DFT results

TiCoNiAl (P4mm); PET-OMat-S (machine-learned potential); atomic volume: 12.7 Å³ per atom
CuPt-type GaAs0.5Sb0.5, lattice fixed to that of Al2AsSb; r²SCAN (remark: doubtful); near-Fermi-level density of states (DOS, window half-width ≈ 0.2 eV): 0.011 states/eV per atom
NiSnO3 (nickel(II) stannate) (#148); CHGNet 0.3.0 (machine-learned potential); atomic volume: 11.5 Å³ per atom
VSi (#225); r²SCAN; formation energy from the elements: 0.02 eV/atom
InGaPAs (#25); PET-OMat-S (machine-learned potential); formation energy from the elements: -0.28 eV/atom
BaMnSb2 (#139), sheared by +5.4% between the [110] and [001] axes; GGA-PBE (remark: not the ground state); average nearest-neighbor distance ⟨d_NN⟩: 3.040 Å; minimum first-shell distance around Sb: 2.726 Å; longest Sb bond length in the first coordination shell: 3.175 Å
TaNbRu2 (P4/mmm), +3% biaxial strain in the (100) plane, other dimensions held; GGA-PBEsol; near-Fermi-level density of states (DOS, window half-width ≈ 0.2 eV): 0.888 states/eV per atom; mean in-plane stress σ_∥ (positive = tensile): 15.36 GPa
Ni6SiTe2 (#107); GGA-PBEsol; formation energy from the elements: -0.33 eV/atom
FePdAsCl (#25); rev-vdW-DF2; mass density: 5.710 g/cm3; average nearest-neighbor distance ⟨d_NN⟩: 2.476 Å; a-axis length: 3.666 Å; unit-cell parameter b: 3.706 Å; cell length c: 5.836 Å; mean distance between the palladium site and the 8 closest atoms: 2.577 Å
Nb2O5 (niobia) (#59), biaxially strained by -2% in the (010) plane; GGA-PBEsol; strain energy per atom: 10.08 meV/atom; mean in-plane stress σ_∥ (positive = tensile): -5.802 GPa
GeBiInTe4 (#119), P = 4 GPa; GGA-PBE (remark: doubtful); near-Fermi-level density of states (DOS, window half-width ≈ 0.2 eV): 0.267 states/eV per atom
CoNi7Si4 (P-3m1), at 5 GPa; GGA-PBEsol; near-Fermi-level density of states (DOS, window half-width ≈ 0.4 eV): 0.560 states/eV per atom
FeSe (ferrous selenide), two-dimensional crystal; GGA-PBE (remark: doubtful); a-axis length: 3.682 Å; average nearest-neighbor distance ⟨d_NN⟩: 2.311 Å; thickness t measured between outermost atomic centres: 2.795 Å; minimum first-shell distance around Se: 2.311 Å; longest Se bond length in the first coordination shell: 2.311 Å
Fe2MnNi9 (#65); MACE-MPA-0 (machine-learned potential) (remark: without LO-TO splitting); maximum zone-center phonon frequency (no LO-TO splitting): 274 cm^-1
Hf2Ti3CN4 (#160), sheared by +0.75% between the [0001] and [1-100] axes; SevenNet-l3i5 (machine-learned potential); strain energy per atom: 0.294 meV/atom; tangential stress: 1.183 GPa
ordered In0.5Ga0.5S, two-dimensional crystal; GGA-PBE (remark: doubtful); E_vac − E_VBM: 6.48 eV